Simulation summary

Calculations on VBO4 (I41/amd) with r2SCAN yield a K0 of 280 GPa.
Calculations on PbMgCa (F-43m) with r2SCAN yield a density ρ of 4.85 g/cm3 and a cohesive energy (E_coh) of 2.70 eV atom⁻¹.